Simulation summary

Q: What does r2SCAN meta-GGA give for LiLuTl in P63/mmc?
A: The ρ is 9.57 g/cc, the energy relative to competing phases is -6 meV atom⁻¹, the atomization energy per atom is 2.99 eV per atom and the DOS(EF) is 0.33 per eV per atom.

Task: estimate the r2SCAN+rVV10 result for Au2 S4 Sn1 Tl2 in Ibam, #72.
Answer: formation energy from the elements -0.3 eV per atom

Task: estimate the r2SCAN meta-GGA result for Cu2 Mg1 Sc2 in C2/m, #12 (no spin).
Answer: shear modulus μ 20 GPa and tensile modulus 55 GPa

Task: estimate the r2SCANh result for Co1 Na4 O4 in P-421c, #114.
Answer: formation energy from the elements -1.5 eV per atom

Q: What does DFT (PBE) give for Li1 Si2 Ti1 Zr1 in P42/mnm, #136?
A: The net spin moment is 0.0 μB/atom.

Task: estimate the r2SCAN meta-GGA result for Cu2MgSiS4 in Pmn21.
Answer: ρ 3.43 g/cc, energy relative to competing phases 2 meV atom⁻¹ and atomization energy per atom 4.09 eV per atom
In the lab, it shows a density of 3.392 g/cm³ (orthorhombic, from X-ray cell).

Q: What does r2SCAN meta-GGA give for Ag1 F4 Tm1 in Cmcm, #63 (remark: 4f levels left out)?
A: The theoretical lowest direct bandgap is 2.81 eV.

Q: What does DFT (PBE) give for Sc6AlSnB2 in Fm-3m?
A: The V/N is 20 A^3/atom.

Q: What does an optimally tuned hybrid (PBE-based, with a spin-orbit correction) give for AgGaP2Se6 in P-31c?
A: The theoretical lowest direct band gap minus fundamental band gap from the optimally tuned hybrid is 0.00 eV.

Q: What does r2SCAN meta-GGA give for Co2PdBe2 in I4/mmm?
A: The V/N is 10 A^3/atom.

Task: estimate the r2SCAN meta-GGA result for Li8O(BO3)2 in P-1.
Answer: ρ 2.20 g/cc and atomization energy per atom 4.96 eV per atom

Q: What does r2SCAN+rVV10 give for Al2 Pd1 S4 in I4/m, #87?
A: The V/N is 20 A^3/atom.

Q: What does r2SCAN meta-GGA give for Cu2 O3 Tl2 in C2/m, #12 (remark: the magnetic order is undecided)?
A: The largest local moment is 0.31 μ_B, the magnetization is 0.09 T, the magnitude of the spin polarisation P at the Fermi energy is 16 % and the E(lowest non-FM order) − E(FM) is 3 meV per magnetic atom.

Task: estimate the HSEsol result for KNa2Be3Sb3 in P3m1.
Answer: formation energy from the elements -0.3 eV per atom

Task: estimate the HSE06 hybrid DFT result for Ba1 Bi2 Cs2 Sr1 in P21/m, #11.
Answer: theoretical band gap 1.5 eV

Q: What does r2SCAN meta-GGA give for B1 C2 Ca1 Sc1 in I4mm, #107 (no spin)?
A: The V/N is 14 A^3/atom.

Q: What does r2SCAN meta-GGA give for Eu1 Ge1 O6 Ta1 in P312, #149?
A: The formation energy from the elements is -2.7 eV per atom.

Q: What does HSEsol give for BeB2S4 in I-42m?
A: The V/N is 14 A^3/atom.

Q: What does r2SCAN meta-GGA give for CoNi3Ge3Sb in Pm (no spin)?
A: The V/N is 14 A^3/atom.

Task: estimate the DFT (PBEsol) result for K1 Se8 V5 in C2/m, #12.
Answer: formation energy from the elements -0.8 eV per atom

Task: estimate the r2SCAN meta-GGA result for LiHfCo2H6 in Fm-3m.
Answer: theoretical band gap 0.0 eV

Q: What does r2SCAN meta-GGA give for B1 Li1 Ni2 in R-3m, #166?
A: The theoretical band gap is 0.0 eV.

Task: estimate the r2SCAN meta-GGA result for Ag2 Ba1 Se4 Ti1 in P2/c, #13.
Answer: formation energy from the elements -1.1 eV per atom

Q: What does DFT (PBE) give for Cl2 Eu1 I4 Sr2 in C2/c, #15?
A: The net spin moment is 0.8 μB/atom.